Computed values

| Formula | Space group | Case | Theory | WF [eV] |
|---|---|---|---|---|
| Hf3TiBi2P2 | P3m1 | (11-20) surface, 3.8 Å film | HSE06 | 4.4 |
| hexagonal PtY3Mg3Si2(10-10) slab | P-62m | film 18.6 angstroms in thickness | HISS+SOC | 2.9 |
| rhombohedral ZrHfAsP(11-20) slab | R3m | film 5.5 angstroms in thickness | r2SCAN | 4.1 |
| SrCaAu2Zn2 | P-3m1 | (11-20) surface, 9.0 Å film | r2SCAN+SOC | 3.2 |
| hexagonal Cu2Nb(11-20) slab | P6/mmm | film 8.5 angstroms in thickness | optB86b-vdW | 5.0 |
| tetragonal FeBaP(1 0 0) slab | P4/nmm | film 5.7 angstroms in thickness | PBEsol | 2.6 |
| Pt2Rh | - | film with its surfaces parallel to the (001) planes, thickness ≈ 12 Å | MGGAC | 5.5 |
| tetragonal PtIr3(1 0 0) slab | I4/mmm | film 7.7 angstroms in thickness | PBEsol | 5.7 |
| tetragonal GaRhSr(1 0 1) slab | P4/nmm | film 7.5 angstroms in thickness | LDA | 3.2 |
| tetragonal GaAu2La2(1 0 0) slab | P4/mbm | film 15.7 angstroms in thickness | HSE06 | 3.0 |
| rhombohedral Co6Ru(10-11) slab | R-3 | film 8.3 angstroms in thickness | r2SCAN | 4.5 |
| Ag2ZrHf | - | film with its surfaces parallel to the (110) planes, thickness ≈ 7 Å | HSE06 | 4.2 |